Calculated properties

| Compound | Space group | System | Theory | Remark | Result | experimental value |
|---|---|---|---|---|---|---|
| ZrPdSi2 | R-3m | - | r²SCAN | - | V/N 16.2 Å3/atom | - |
| Rb₂VCl₃F | Immm | - | r²SCAN | not the ground state; without LO-TO splitting | highest Γ-point phonon frequency 359 cm⁻¹ | - |
| MnNi₅ | P6̄m2 | - | PBEsol | - | mean density of states in a window of roughly ±0.2 eV centred on E_F 1.704 states/eV per atom; spin polarisation in the vicinity of the Fermi level -47.90 %; VRH shear modulus G 95.68 GPa; Hill Young's modulus E_H 253.2 GPa; single-crystal elastic constant C11 391.0 GPa; single-crystal elastic constant C12 190.9 GPa | - |
| Pb₃CdSSe₃ | Imm2 | biaxial ε_∥ = +1%, (001) plane | r2SCAN+rVV10 | - | strain energy 2.304 meV atom⁻¹; mean in-plane stress σ_∥ (positive = tensile) 1.344 GPa | - |
| Au₄Sn₂Se₃STe₂ | P1 | lattice parameters set to Ag₄Sn₂Se₃STe₂ values | r²SCAN | - | min. optical phonon freq. at Γ (imag. as negative) 31.92 cm⁻¹ | - |
| WAlO₄ | Cmmm | -4.5% strain applied along the [001] axis | HISS | - | mean density of states in a window of roughly ±0.2 eV centred on E_F 0.041 states/eV per atom; strain energy 29.26 meV atom⁻¹; σ_uniaxial (tensile > 0) -22.66 GPa | - |
| BaGaInS₄ | P4/nbm | lattice parameters set to SrGaInS₄ values | PBEsol | without LO-TO splitting | highest Γ-point phonon frequency 374 cm⁻¹ | - |
| Ti6W3NiPd2 | Immm | - | PBEsol | - | V/N 14.8 Å3/atom | - |
| CaCuAl | I4/mmm | - | PET-OMat-S (machine-learned potential) | - | min. optical phonon freq. at Γ (imag. as negative) 64.28 cm⁻¹ | - |
| HfMnCoRh | F4̄3m | - | LDA | - | magnetization M 1.17 μB per atom | - |
| CsAgH₄N₂ | Pm | - | HSE06 | - | calculated minimum vertical band gap 2.919 eV | - |
| L12 TiPt3 | Pm-3m | at 8 GPa | HSE06 | without LO-TO splitting | highest Γ-point phonon frequency 187 cm⁻¹ | - |
| TiRuTe | F-43m | - | r²SCAN | - | VRH shear modulus G 59.63 GPa; Hill Young's modulus E_H 159.0 GPa; single-crystal elastic constant C11 241.1 GPa; single-crystal elastic constant C12 117.6 GPa; single-crystal elastic constant C44 58.25 GPa | - |
| SrAg₂S₂ | I4₁/amd | - | HSE06 | - | calculated minimum vertical band gap 3.104 eV | - |
| HfZr2PbO8 | I-42m | - | SevenNet-l3i5 (machine-learned potential) | doubtful: the cell and its end members may not have kept one structure | mixing energy relative to Zr₃PbO₈ and Hf₃PbO₈ in the I4̄2m structure -0.928 meV atom⁻¹ | - |
| InGaSSe₂ | R3m | - | AFQMC | - | cohesive energy (E_coh) 3.490 eV per atom | - |
| Mo₂TiC₃ | I4/mmm | - | PBEsol+DMFT | - | max. long-lived d moment (PM state) 0.095 Bohr magnetons; maximum equal-time d-shell moment 1.728 Bohr magnetons; quasiparticle mass enhancement 1.089 | - |
| V6PdSb | Pm-3 | - | MACE-MPA-0 (machine-learned potential) | - | min. optical phonon freq. at Γ (imag. as negative) 66.42 cm⁻¹ | - |
| TiAuGa | F-43m | - | WC | - | formation energy from the elements -0.43 eV per atom | - |
| Sr₂Li₂CoO₂S₂ | I4/mmm | - | PBEsol | - | V/N 15.4 Å3/atom | - |
| ScGeSe₃ | R3̄ | - | HSE06+D3(BJ) | - | formation energy from the elements -1.14 eV per atom | - |
| PdAuAgIn | I4̄m2 | - | HSE06 | - | mean density of states in a window of roughly ±0.2 eV centred on E_F 0.302 states/eV per atom; mean Fermi speed 12.17 10⁵ m/s | - |
| Ba2H3Br | P-3m1 | - | LDA | - | min. optical phonon freq. at Γ (imag. as negative) 74.00 cm⁻¹; average electronic part of the relative permittivity 4.831; polarization-averaged long-wavelength refractive index 2.198; birefringence (n_e − n_o) -0.151 | - |
| LaAu₂ZnGe₂ | P3̄m1 | - | r²SCAN | - | mean density of states in a window of roughly ±0.2 eV centred on E_F 0.412 states/eV per atom; directionally averaged bare plasma frequency 4.274 eV; intraband plasma frequency ω_p (E ∥ ab) 4.272 eV; Drude plasma energy ħω_p along the c axis 4.278 eV; ρ × λ (directional average) 16.32 10⁻¹⁶ Ω m²; in-plane ρ_0 × λ (⊥ c) 17.35 10⁻¹⁶ Ω m² | - |
| Ta₃W₆Ti₂Nb | Immm | - | r²SCAN | - | mean density of states in a window of roughly ±0.4 eV centred on E_F 0.923 states/eV per atom | - |
| Cu2HgSiSeTe3 | Cm | -3.6% uniaxial strain along [100], other dimensions held | r²SCAN | - | mean distance to the closest neighbouring atom 2.464 Å; minimum first-shell distance around Cu 2.394 Å; largest Cu–ligand distance in the first coordination shell 2.558 Å | - |
| Rb₂CaMgF₆ | Fm3̄m | - | PBEsol0 | - | calculated minimum vertical band gap 9.804 eV | - |
| CaFe2SiP | I4mm | - | PBEsol | - | mean density of states in a window of roughly ±0.2 eV centred on E_F 0.809 states/eV per atom; VRH shear modulus G 88.91 GPa; Hill Young's modulus E_H 214.3 GPa; single-crystal elastic constant C11 261.9 GPa; single-crystal elastic constant C12 79.50 GPa; single-crystal elastic constant C13 69.19 GPa | - |
| dimagnesium silicate | Cmc2₁ | biaxial ε_∥ = +2.4%, (001) plane | PBEsol | - | total (electronic + ionic) dielectric constant 21.3 | unstrained Mg2SiO4 (forsterite, Pnma): static permittivity = 6.22 (298 K) |
| cubic boron nitride | - | - | PET-OMAD-S (machine-learned potential) | - | polycrystalline longitudinal sound velocity 15.20 km/s; transverse wave speed c_T in a polycrystalline solid 9.782 km/s; Debye temperature derived from elastic moduli 1774 K | longitudinal speed of sound = 16000 m/s (zinc blende, orientational average, inelastic X-ray scattering), transverse speed of sound = 11200 m/s (zinc blende, orientational average, inelastic X-ray scattering), Debye temperature = 1700 K (zincblende, derived from infrared spectrum, infrared spectroscopy) |
| niobium(II) sulfide | P6̄m2 | - | HSE06 | - | mean density of states in a window of roughly ±0.2 eV centred on E_F 0.523 states/eV per atom; mean Fermi speed 6.665 10⁵ m/s; ΔE relative to the NiAs-type structure 22.08 meV atom⁻¹ | - |
| NaBaTeF | P4/nmm | - | r2SCAN+D3(BJ)-ATM | - | V/N 27.2 Å3/atom | - |